Calculated properties

Q: What does TM give for the (11-20) AsRhSr surface (P6<sub>3</sub>/mmc, #194) (6.2 Å film)?
A: The average DOS within approximately ±0.2 eV of the Fermi level is 0.632 states/eV per atom.

Q: What does DFT-PBEsol give for the (010) CoSnZn surface (Ama2, #40) (8.1 Å film)?
A: The average DOS within approximately ±0.2 eV of the Fermi level is 0.909 states/eV per atom, the spin polarisation of the electronic states near the Fermi level is -48.42 % and the maximum atom-resolved spin moment is 0.834 μ_B.

Q: What does DFT-HSE06 give for the (11-20) surface of HfZrSbAs (P-3m1) (5.8 Å film)?
A: The average DOS within approximately ±0.2 eV of the Fermi level is 0.344 states/eV per atom.

Q: What does v2-sregTM give for the (110) surface of MnP-type ZrTe (Pnma) (10.0 Å film)?
A: The average DOS within approximately ±0.2 eV of the Fermi level is 0.797 states/eV per atom.

Q: What does DFT-HSE06 give for Ge<sub>2</sub>OSc<sub>4</sub> (I4/mmm, #139)?
A: The average DOS within approximately ±0.2 eV of the Fermi level is 0.832 states/eV per atom.

Q: What does rev-vdW-DF2 give for Ge<sub>4</sub>MoNb (C2/m, #12)?
A: The average DOS within approximately ±0.2 eV of the Fermi level is 0.321 states/eV per atom.

Q: What does DFT-HSE06 give for a (100)-oriented surface of Co<sub>2</sub>B (dicobalt boride) (I4/mcm, #140) (9.8 Å film)?
A: The average DOS within approximately ±0.2 eV of the Fermi level is 0.115 states/eV per atom, the spin polarisation of the electronic states near the Fermi level is 27.28 % and the maximum atom-resolved spin moment is 1.792 μ_B.

Task: estimate the TASK result for the (11-20) CuGe<sub>2</sub>La<sub>2</sub>Pd surface (P-6m2, #187) (8.6 Å film).
Answer: average DOS within approximately ±0.2 eV of the Fermi level 0.739 states/eV per atom

Task: estimate the DFT-PBEsol result for As<sub>2</sub>Hf<sub>6</sub>V (P-62m, #189).
Answer: average DOS within approximately ±0.2 eV of the Fermi level 0.672 states/eV per atom, polycrystalline shear modulus in the Voigt-Reuss-Hill approximation 62.78 GPa, Young's modulus (Voigt–Reuss–Hill average) 163.2 GPa, elastic stiffness coefficient c<sub>11</sub> 214.3 GPa, elastic stiffness coefficient c<sub>12</sub> 118.7 GPa and elastic stiffness coefficient c<sub>13</sub> 98.84 GPa

Q: What does rev-vdW-DF2 give for the (100) Ge<sub>2</sub>Ni<sub>2</sub>Yb surface (I4/mmm, #139) (4.0 Å film) (remark: doubtful)?
A: The average DOS within approximately ±0.2 eV of the Fermi level is 0.700 states/eV per atom.

Q: What does DFT-r2SCAN give for the (100) Hf<sub>2</sub>NbO<sub>8</sub>Ti surface (Cmmm, #65) (10.1 Å film)?
A: The average DOS within approximately ±0.2 eV of the Fermi level is 0.142 states/eV per atom, the spin polarisation of the electronic states near the Fermi level is 99.06 % and the maximum atom-resolved spin moment is 0.721 μ_B.

Q: What does DFT (LDA) give for the (110) AgMg<sub>2</sub>Ni surface (Fm-3m, #225) (8.9 Å film)?
A: The average DOS within approximately ±0.2 eV of the Fermi level is 0.445 states/eV per atom.

Q: What does r2SCAN+rVV10 give for the (001) AsAuBi surface (P2<sub>1</sub>3, #198) (13.1 Å film)?
A: The average DOS within approximately ±0.2 eV of the Fermi level is 0.364 states/eV per atom.

Task: estimate the r2SCAN+SOC result for the (110) surface of Ta5Cu (C2/m) (6.4 Å film).
Answer: average DOS within approximately ±0.2 eV of the Fermi level 0.962 states/eV per atom

Q: What does DFT-HSE06 give for the (101) PtRh<sub>4</sub>Ti<sub>5</sub> surface (P4/mmm, #123) (11.4 Å film)?
A: The average DOS within approximately ±0.2 eV of the Fermi level is 0.438 states/eV per atom.

Task: estimate the BEEF-vdW result for the (100) AlSi<sub>2</sub>Zr<sub>2</sub> surface (Immm, #71) (3.9 Å film).
Answer: average DOS within approximately ±0.2 eV of the Fermi level 0.777 states/eV per atom

Task: estimate the DFT-HSE06 result for a (0001) slab of HfNb<sub>2</sub>Ta<sub>2</sub> (about 10 Å thick (on the ordered crystal's own axes), with Mo for the outermost Ta).
Answer: average DOS within approximately ±0.2 eV of the Fermi level 0.757 states/eV per atom

Task: estimate the WC result for Pt<sub>5</sub>Rh<sub>4</sub>Zn (P4/mmm, #123).
Answer: average DOS within approximately ±0.2 eV of the Fermi level 1.486 states/eV per atom

Q: What does r2SCAN+rVV10 give for the (110) CrFeSb<sub>4</sub> surface (P2/m, #10) (11.1 Å film)?
A: The average DOS within approximately ±0.2 eV of the Fermi level is 0.341 states/eV per atom, the spin polarisation of the electronic states near the Fermi level is -11.65 % and the maximum atom-resolved spin moment is 3.666 μ_B.

Q: What does DFT-r2SCAN give for CaCoIrSi<sub>2</sub> (I-4m2, #119)?
A: The average DOS within approximately ±0.2 eV of the Fermi level is 0.304 states/eV per atom, the polycrystalline shear modulus in the Voigt-Reuss-Hill approximation is 92.01 GPa, the Young's modulus (Voigt–Reuss–Hill average) is 224.9 GPa, the elastic stiffness coefficient c<sub>11</sub> is 269.9 GPa, the elastic stiffness coefficient c<sub>12</sub> is 96.37 GPa and the elastic stiffness coefficient c<sub>13</sub> is 73.40 GPa.

Q: What does DFT (LDA) give for CoGa<sub>2</sub>Zr (Cmcm, #63)?
A: The average DOS within approximately ±0.2 eV of the Fermi level is 0.523 states/eV per atom.

Q: What does BEEF-vdW give for the (11-20) surface of IrZnIn2 (P63/mmc) (11.1 Å film)?
A: The average DOS within approximately ±0.2 eV of the Fermi level is 0.400 states/eV per atom.

Q: What does HSEsol give for Hf<sub>2</sub>Se<sub>6</sub>Ta (R-3, #148)?
A: The average DOS within approximately ±0.2 eV of the Fermi level is 0.341 states/eV per atom.

Q: What does DFT-PBEsol give for the (001) TiNiSi-type CoGeMn surface (3.5 Å film)?
A: The average DOS within approximately ±0.2 eV of the Fermi level is 1.001 states/eV per atom, the spin polarisation of the electronic states near the Fermi level is -47.91 % and the maximum atom-resolved spin moment is 3.175 μ_B.

Q: What does DFT-HSE06 give for the (11-20) MgSi<sub>2</sub>SrZn<sub>2</sub> surface (P-3m1, #164) (6.3 Å film)?
A: The average DOS within approximately ±0.2 eV of the Fermi level is 0.261 states/eV per atom.

Q: What does DFT-PBEsol give for the (100) Ag<sub>7</sub>Cu<sub>2</sub> surface (P-1, #2) (19.2 Å film) (remark: doubtful: a label or description may not fit the structure that was computed)?
A: The average DOS within approximately ±0.2 eV of the Fermi level is 0.268 states/eV per atom.

Q: What does DFT-HSE06 give for the (0001) C<sub>2</sub>V<sub>3</sub> surface (R-3c, #167) (9.1 Å film)?
A: The average DOS within approximately ±0.2 eV of the Fermi level is 0.508 states/eV per atom.

Q: What does DFT-r2SCAN give for the (311) surface of Ni3In (Pm-3m) (5.6 Å film)?
A: The average DOS within approximately ±0.2 eV of the Fermi level is 0.813 states/eV per atom, the spin polarisation of the electronic states near the Fermi level is -48.20 % and the maximum atom-resolved spin moment is 0.649 μ_B.

Q: What does BEEF-vdW give for the (001) surface of PtPd8 (I4/mmm) (3.9 Å film)?
A: The average DOS within approximately ±0.2 eV of the Fermi level is 2.083 states/eV per atom.

Q: What does vdW-DF-cx give for the (100) CoIr<sub>2</sub>Mo surface (I4/mmm, #139) (7.6 Å film)?
A: The average DOS within approximately ±0.2 eV of the Fermi level is 1.320 states/eV per atom, the spin polarisation of the electronic states near the Fermi level is -13.19 % and the maximum atom-resolved spin moment is 1.508 μ_B.

Q: What does r2SCAN+SOC give for the (11-20) surface of NiAuIn2 (P-3m1) (6.2 Å film) (remark: doubtful)?
A: The average DOS within approximately ±0.2 eV of the Fermi level is 0.470 states/eV per atom.

Task: estimate the DFT-PBEsol result for CoErSi<sub>2</sub> (Cmcm, #63).
Answer: average DOS within approximately ±0.2 eV of the Fermi level 1.926 states/eV per atom, spin polarisation of the electronic states near the Fermi level -72.67 % and maximum atom-resolved spin moment 2.567 μ_B